Calculated properties

hydroxylated (-111) surface of monoclinic ZrO2 with 4.5 bridging OH groups per nm², surface Zr atom (bonded to 6 O, and to O of the adsorbate; 1.6 Å below the adsorbate-free surface's top heavy atom) beside adsorbed atomic O, surface concentration Γ = 0.75 nm⁻² / r2SCAN ΔSCF on r2SCAN+rVV10 geometries (remark: its lab check passed, but had no case like this; a bond of the surface opens; less sure for a transition metal in a compound) / binding energy offset of the zirconium 3d5/2 photoemission peak from the substrate's own peak -0.06 eV / initial-state contribution to the Zr 3d5/2 core-level shift relative to the substrate peak -0.16 eV / Zr 3d5/2 final-state shift vs. the substrate line 0.10 eV